Computed values

Ga₄CdSb₄S (112̄0) [R3m, rhombohedral], 8.6 Å thick layer / MS0 / electron affinity (EA): 3.9 eV
CuInO3 [R3m], (11-20) surface, 10.2 Å film / r2SCAN meta-GGA / average nearest-neighbor distance ⟨d_NN⟩: 1.897 Å / distance between the top and bottom atomic planes of the slab: 8.679 Å / shortest interatomic distance: 1.810 Å
BiLa₆O₁₂ [R3̄, rhombohedral], Cl-on-O substitution (next to 1 Bi), 1/24 substitution / r2SCAN meta-GGA / average DOS within approximately ±0.4 eV of the Fermi level: 0.731 states/eV per atom
Cu₄As [I4/m, tetragonal] / rev-vdW-DF2 / calculated bandgap energy: 0.0 eV
ZnCuLa₄ [P4/mmm, tetragonal] / r2SCAN meta-GGA / average DOS within approximately ±0.2 eV of the Fermi level: 1.169 states/eV per atom
Bi₄BaO₆Br₂ [I4/mmm, tetragonal], neutral O vacancy (next to 4 Bi), supercell size: 26 atoms / r2SCAN meta-GGA / average DOS within approximately ±0.4 eV of the Fermi level: 0.176 states/eV per atom
InTi₂N [P6₃/mmc, hexagonal], Nb-on-In substitution, 1/8 substitution / r2SCAN meta-GGA / a-axis lattice constant: 3.056 Å / cell parameter along the c axis: 14.05 Å / average of the 12 shortest interatomic distances from the doping site: 3.003 Å / relative change in volume per atom: -0.682 %
Sn4Si4CGe7 [Pm], neutral Si vacancy (site 3 of 4), 32-atom cell, from the pure elements / r2SCAN meta-GGA / energy of formation: 1.4 eV
Nb₂PdS₆ [C2/m, monoclinic], Cl-on-S substitution (site 1 of 3), 1/18 substitution / HSEsol / average DOS within approximately ±0.4 eV of the Fermi level: 0.120 states/eV per atom
MgPt2Al [I4/mmm], (100) surface, 6.1 Å film / HSE03+SOC / average DOS within approximately ±0.2 eV of the Fermi level: 0.363 states/eV per atom
WTl₂Cl₄Br₂ [C2/m, monoclinic] / rev-vdW-DF2 (remark: doubtful: it includes the strain energy of another functional's geometry) / formation energy: -1.0 eV atom⁻¹
Sc₄Y (110) [I4/m, tetragonal], 15.5 Å thick layer / r2SCAN meta-GGA / work function: 3.1 eV
Ga₄PdIr₂Ba (112̄0) [R3̄m, rhombohedral], 10.6 Å thick layer / r2SCAN meta-GGA / average nearest-neighbor distance ⟨d_NN⟩: 2.623 Å / distance between the top and bottom atomic planes of the slab: 9.154 Å / shortest interatomic distance: 2.472 Å
SnPb₅S₅Se [P3m1, trigonal] / DFT (PBEsol) / calculated electronic gap between occupied and empty levels: 0.126 eV
ZnBeS₂ (010) [Pmn2₁, orthorhombic], 21.7 Å thick layer / DFT (PBEsol) / electron affinity (EA): 3.3 eV
C40 tantalum digermanide / optB86b-vdW (remark: doubtful: it includes the strain energy of another functional's geometry) / formation energy: -0.2 eV atom⁻¹
Mn₂CaAs₂ [P3̄m1, trigonal], Si-on-As substitution, 1/12 substitution / r2SCAN meta-GGA (remark: doubtful) / total magnetization of the cell: 0.398 Bohr magnetons / maximum spin magnetic moment on a single atom: 4.168 Bohr magnetons
tetragonal iron disilicide, Mo-on-Si substitution, 1/16 substitution / SCAN / average DOS within approximately ±0.4 eV of the Fermi level: 0.396 states/eV per atom
HfV₂MgO₆ [R3, rhombohedral], neutral O vacancy (site 1 of 2), supercell size: 40 atoms / r2SCAN meta-GGA / average outward movement of the atoms coordinating the defect site: -0.020 Å / maximum host-atom displacement Δr_max: 0.082 Å
TaSmNaKO₅ (100) [P4/nmm, tetragonal], 11.3 Å thick layer / DFT (PBEsol) / γ_surf: 0.8 J/m^2
Ga2Al6As5Sb3 [Cm], neutral As-on-Ga antisite (next to 2 As and 2 Sb), 32-atom cell, from the pure elements / r2SCAN meta-GGA / energy of formation: 1.9 eV
ordered MgSe₀.₅Te₀.₅ (110) [I4̄2d, tetragonal], 17.5 Å thick layer / HISS / electron affinity (EA): 3.1 eV
Al₂GaSc₂N₅ [R3̄m, rhombohedral], neutral Sc on the Al site, supercell size: 40 atoms / HSE06 hybrid DFT / calculated largest eigenvalue gap in the neighborhood of the Fermi level: 2.262 eV / calculated electronic gap between occupied and empty levels: 2.262 eV
Ga₂InP₂Sb [Cm, monoclinic] / HSE06 hybrid DFT / a-axis lattice constant: 13.59 Å / lattice constant b: 4.120 Å / cell parameter along the c axis: 5.843 Å / density: 4.910 g/cm³ / average nearest-neighbor distance ⟨d_NN⟩: 2.442 Å / lattice parameter β (conventional cell): 115.1 deg